{"formula": "RbBiO₂", "sg": "#60", "xc": "DD-RSH-CAM with spin-orbit coupling", "offset of the lowest direct gap above the band gap calculated with DD-RSH-CAM [eV]": 0.02}
{"formula": "HgBe₅I₁₂", "sg": "#1", "xc": "DD-RSH-CAM with spin-orbit coupling", "offset of the lowest direct gap above the band gap calculated with DD-RSH-CAM [eV]": 0.00}
{"formula": "ordered GaTe₀.₅Se₀.₅", "sg": "#160", "xc": "DD-RSH-CAM with spin-orbit coupling", "offset of the lowest direct gap above the band gap calculated with DD-RSH-CAM [eV]": 0.00}
{"formula": "Sr3Al2P4", "sg": "C2/c", "xc": "DD-RSH-CAM with spin-orbit coupling", "offset of the lowest direct gap above the band gap calculated with DD-RSH-CAM [eV]": 0.00}
{"formula": "Cd₂SiTe₄", "sg": "#82", "xc": "DD-RSH-CAM with spin-orbit coupling", "offset of the lowest direct gap above the band gap calculated with DD-RSH-CAM [eV]": 0.00}
{"formula": "germanium disulphide (GeS₂)", "sg": "#137", "xc": "DD-RSH-CAM with spin-orbit coupling", "offset of the lowest direct gap above the band gap calculated with DD-RSH-CAM [eV]": 0.13}
{"formula": "MgSiO3 post-perovskite", "sg": "Cmcm", "xc": "DD-RSH-CAM", "offset of the lowest direct gap above the band gap calculated with DD-RSH-CAM [eV]": 0.00}
{"formula": "ordered BiBr₂.₅Cl₀.₅", "sg": "#6", "xc": "DD-RSH-CAM with spin-orbit coupling", "offset of the lowest direct gap above the band gap calculated with DD-RSH-CAM [eV]": 0.00}
{"formula": "bismuth sesquioxide (Bi₂O₃)", "sg": "#61", "xc": "DD-RSH-CAM with spin-orbit coupling", "offset of the lowest direct gap above the band gap calculated with DD-RSH-CAM [eV]": 0.00}
{"formula": "BaHfN₂", "sg": "#129", "xc": "DD-RSH-CAM with spin-orbit coupling", "offset of the lowest direct gap above the band gap calculated with DD-RSH-CAM [eV]": 0.00}
{"formula": "cadmium germanium diphosphide chalcopyrite", "xc": "DD-RSH-CAM with spin-orbit coupling", "offset of the lowest direct gap above the band gap calculated with DD-RSH-CAM [eV]": 0.00}
{"formula": "CsNa₂Be₆(BO₃)₅", "sg": "#5", "xc": "DD-RSH-CAM with spin-orbit coupling", "offset of the lowest direct gap above the band gap calculated with DD-RSH-CAM [eV]": 0.00}
{"formula": "Zn₂HfSnN₄", "sg": "#7", "xc": "DD-RSH-CAM with spin-orbit coupling", "offset of the lowest direct gap above the band gap calculated with DD-RSH-CAM [eV]": 0.40}
{"formula": "Li₅NbO₅", "sg": "#12", "xc": "DD-RSH-CAM with spin-orbit coupling", "offset of the lowest direct gap above the band gap calculated with DD-RSH-CAM [eV]": 0.18}
{"formula": "Zn₄Ta₂O₉", "sg": "#165", "xc": "DD-RSH-CAM with spin-orbit coupling", "offset of the lowest direct gap above the band gap calculated with DD-RSH-CAM [eV]": 0.08}
{"formula": "ilmenite-type magnesium metagermanate", "sg": "#148", "xc": "DD-RSH-CAM with spin-orbit coupling", "offset of the lowest direct gap above the band gap calculated with DD-RSH-CAM [eV]": 0.11}
{"formula": "GeSi3C4", "sg": "I-42m", "xc": "DD-RSH-CAM with spin-orbit coupling", "offset of the lowest direct gap above the band gap calculated with DD-RSH-CAM [eV]": 0.04}
{"formula": "Lu2O2Se", "sg": "P63/mmc", "xc": "DD-RSH-CAM with spin-orbit coupling", "offset of the lowest direct gap above the band gap calculated with DD-RSH-CAM [eV]": 0.00}
{"formula": "w-boron nitride", "xc": "DD-RSH-CAM", "offset of the lowest direct gap above the band gap calculated with DD-RSH-CAM [eV]": 3.53}
{"formula": "Be₂NiO₃", "sg": "#131", "xc": "DD-RSH-CAM", "offset of the lowest direct gap above the band gap calculated with DD-RSH-CAM [eV]": 0.00}
{"formula": "NaSiB₃", "sg": "#62", "xc": "DD-RSH-CAM", "offset of the lowest direct gap above the band gap calculated with DD-RSH-CAM [eV]": 0.58}
{"formula": "lead(II) tellurite (PbTeO₃)", "sg": "#76", "xc": "DD-RSH-CAM with spin-orbit coupling", "offset of the lowest direct gap above the band gap calculated with DD-RSH-CAM [eV]": 0.29}
{"formula": "BeSeO4", "sg": "C2221", "xc": "DD-RSH-CAM with spin-orbit coupling", "offset of the lowest direct gap above the band gap calculated with DD-RSH-CAM [eV]": 0.00}
{"formula": "TlGaO₂", "sg": "#5", "xc": "DD-RSH-CAM with spin-orbit coupling", "offset of the lowest direct gap above the band gap calculated with DD-RSH-CAM [eV]": 0.23}
{"formula": "MgTi₂Ge₂O₉", "sg": "#15", "xc": "DD-RSH-CAM with spin-orbit coupling", "offset of the lowest direct gap above the band gap calculated with DD-RSH-CAM [eV]": 0.15}
{"formula": "Ag₂CuPO₄", "sg": "#1", "xc": "DD-RSH-CAM with spin-orbit coupling", "offset of the lowest direct gap above the band gap calculated with DD-RSH-CAM [eV]": 0.56}
{"formula": "K₃Ta₃O₆(BO₃)₂", "sg": "#189", "xc": "DD-RSH-CAM with spin-orbit coupling", "offset of the lowest direct gap above the band gap calculated with DD-RSH-CAM [eV]": 0.26}
{"formula": "K₂NaTeSe₂Cl", "sg": "#38", "xc": "DD-RSH-CAM with spin-orbit coupling", "offset of the lowest direct gap above the band gap calculated with DD-RSH-CAM [eV]": 0.33}
{"formula": "BaPbAl₄O₈", "sg": "#40", "xc": "DD-RSH-CAM with spin-orbit coupling", "offset of the lowest direct gap above the band gap calculated with DD-RSH-CAM [eV]": 0.18}
{"formula": "chalcopyrite CdSiAs2", "sg": "I-42d", "xc": "DD-RSH-CAM with spin-orbit coupling", "offset of the lowest direct gap above the band gap calculated with DD-RSH-CAM [eV]": 0.00}
{"formula": "beryllium silicon nitride (BeSiN₂)", "sg": "#112", "xc": "DD-RSH-CAM", "offset of the lowest direct gap above the band gap calculated with DD-RSH-CAM [eV]": 0.00}
{"formula": "LiAl₃P₂S₂", "sg": "#115", "xc": "DD-RSH-CAM", "offset of the lowest direct gap above the band gap calculated with DD-RSH-CAM [eV]": 0.00}